Computed values

crystal; space group; case; method; remark; result
GaAl2NP2; Imm2, No. 44; at 6 GPa; PBEsol; -; "wavenumber of the lowest-lying optical phonon at the Brillouin zone centre (negative if imaginary) 118.4 cm-1; orientation-averaged phonon thermal conductivity at 300 K 31.07 W m⁻¹ K⁻¹; direction-averaged lattice contribution to the thermal conductivity at 300 K with every element isotopically pure 31.69 W m⁻¹ K⁻¹"
TiIrRhIn; I-4m2, No. 119; under biaxial strain of +0.5% in the (001) plane; r2SCAN; -; wavenumber of the lowest-lying optical phonon at the Brillouin zone centre (negative if imaginary) 136.3 cm-1
γ-TiCu; P4/nmm; +2.4% biaxial strain in the (100) plane; EAM (force field); -; wavenumber of the lowest-lying optical phonon at the Brillouin zone centre (negative if imaginary) 155.7 cm-1
Hf2GaBi3; P-4m2; -4.5% biaxial strain in the (001) plane, other dimensions held; r2SCAN; -; wavenumber of the lowest-lying optical phonon at the Brillouin zone centre (negative if imaginary) 69.32 cm-1
TiSnPtSe6; P312, No. 149; at 6 GPa; rVV10; -; wavenumber of the lowest-lying optical phonon at the Brillouin zone centre (negative if imaginary) -50.73 cm-1
Li6PO5I; F-43m, No. 216; -; r2SCAN+D3(BJ)-ATM; -; "wavenumber of the lowest-lying optical phonon at the Brillouin zone centre (negative if imaginary) 130.4 cm-1; ε_∞ (isotropic average) 2.968; zero-frequency electronic refractive index (directional average) 1.723; signed birefringence (n_ε − n_ω) 0.000"
BaPt3; R-3m, No. 166; -1.5% [11-20] uniaxial strain; HSE06; -; wavenumber of the lowest-lying optical phonon at the Brillouin zone centre (negative if imaginary) 20.75 cm-1
Cd5S3Te2; Imm2; -; Stillinger-Weber (force field); -; wavenumber of the lowest-lying optical phonon at the Brillouin zone centre (negative if imaginary) 54.52 cm-1
Ba4O3; P-43m, No. 215; under biaxial strain of +1.2% in the (111) plane; HSE06; -; wavenumber of the lowest-lying optical phonon at the Brillouin zone centre (negative if imaginary) 78.59 cm-1
AgPt2Cu; Pmmm; -; HSE06; -; wavenumber of the lowest-lying optical phonon at the Brillouin zone centre (negative if imaginary) 62.86 cm-1
KCd2InSe4; I-42m, No. 121; (001)-plane biaxial strain: +3%, cell clamped out of plane; MACE-MPA-0 (machine-learned potential); -; wavenumber of the lowest-lying optical phonon at the Brillouin zone centre (negative if imaginary) 42.03 cm-1
AlInGa2N2As2; Pm; +1.5% biaxial strain in the (001) plane; PBEsol; -; wavenumber of the lowest-lying optical phonon at the Brillouin zone centre (negative if imaginary) 73.66 cm-1
BaAu2P2; P2_1/m, No. 11; -; r2SCAN; doubtful: this method may have relaxed the cell to another structure than the given one; wavenumber of the lowest-lying optical phonon at the Brillouin zone centre (negative if imaginary) -96.66 cm-1
Ta8Au; I4/mmm, No. 139; -; PET-OMat-S (machine-learned potential); -; wavenumber of the lowest-lying optical phonon at the Brillouin zone centre (negative if imaginary) 75.43 cm-1
EuAgSn3; I4mm, No. 107; -; r2SCAN; -; wavenumber of the lowest-lying optical phonon at the Brillouin zone centre (negative if imaginary) 35.12 cm-1
helium; Pm-3n, No. 223; -; r2SCAN+D3(BJ); doubtful: two programs disagree under rVV10; wavenumber of the lowest-lying optical phonon at the Brillouin zone centre (negative if imaginary) 10.96 cm-1